Simulation summary

Ni7Sn2GeAs2 in No. 139
functional: r²SCAN
formation energy from the elements: -0.20 eV/atom

Ca5Ge3 in No. 140
functional: r²SCAN
formation energy from the elements: -0.73 eV/atom

BiMnSe2Br in No. 62
functional: r2SCAN+rVV10
formation energy from the elements: -0.78 eV/atom

SrRuGe3 in No. 194
functional: r²SCAN
formation energy from the elements: -0.43 eV/atom

Na3Bi in No. 225
functional: r2SCAN+rVV10
formation energy from the elements: -0.49 eV/atom
observed: Na3Bi (hexagonal, P63/mmc): formation enthalpy -45.5 kcal/mol (298 K)

MnSbF2 in No. 166
functional: r2SCAN+U+rVV10
formation energy from the elements: -1.89 eV/atom

RbIrCdH6 in P312
functional: r²SCAN
formation energy from the elements: -0.27 eV/atom

PdPt10In6 in No. 12
functional: r²SCAN
formation energy from the elements: -0.49 eV/atom

KAgCu2Cl4 in I222
functional: r2SCAN+rVV10
formation energy from the elements: -1.03 eV/atom

Hf2ZrB6 in No. 191
functional: r²SCAN
formation energy from the elements: -1.07 eV/atom

Sc2AgGa3 in No. 69
functional: r²SCAN
formation energy from the elements: -0.55 eV/atom

Lu(NH3)Cl3 in P-1
functional: r2SCAN+rVV10
formation energy from the elements: -1.57 eV/atom

MgGa2Al6 in No. 12
functional: r²SCAN
formation energy from the elements: 0.03 eV/atom

Mg2RhIn in No. 194
functional: r²SCAN
formation energy from the elements: -0.40 eV/atom

Sr2TiPt4Ge3 in No. 115
functional: r²SCAN
formation energy from the elements: -0.87 eV/atom

Pd8Sn2Sb in No. 12
functional: r²SCAN
formation energy from the elements: -0.45 eV/atom

Ba2Rh12Si7 in No. 174
functional: r²SCAN
formation energy from the elements: -0.79 eV/atom

Cs3Pb4Cl12 in No. 204
functional: r2SCAN+rVV10
formation energy from the elements: -1.66 eV/atom

C15H12N2OS in No. 2
functional: r2SCAN+rVV10
formation energy from the elements: -0.08 eV/atom

Sr2PdAl6 in P-3m1
functional: r²SCAN
formation energy from the elements: -0.34 eV/atom

PbVWO6 in No. 5
functional: r2SCAN+U
formation energy from the elements: -2.13 eV/atom

Ba2Au6Ga in No. 164
functional: r²SCAN
formation energy from the elements: -0.55 eV/atom

CsCuBr3 in No. 20
functional: r2SCAN+U+rVV10
formation energy from the elements: -1.13 eV/atom

Li2NpMoO6 in No. 146
functional: r²SCAN
formation energy from the elements: -2.59 eV/atom

MgCu4Ge in F-43m
functional: r²SCAN
formation energy from the elements: -0.03 eV/atom

FePdAl2 in No. 123
functional: r²SCAN
formation energy from the elements: -0.58 eV/atom

Rb2SnAs2 in No. 72
functional: r2SCAN+rVV10
formation energy from the elements: -0.55 eV/atom

Zr2Ni6Si in No. 12
functional: r²SCAN
formation energy from the elements: -0.57 eV/atom

Y3GeTe2 in C2/c
functional: r2SCAN+rVV10
formation energy from the elements: -1.51 eV/atom

Nb2P in No. 51
functional: r²SCAN
formation energy from the elements: -0.93 eV/atom

RbLiZrBr6 in No. 163
functional: r2SCAN+rVV10
formation energy from the elements: -1.72 eV/atom

Rb2HgTe in No. 225
functional: r2SCAN+rVV10
formation energy from the elements: -0.90 eV/atom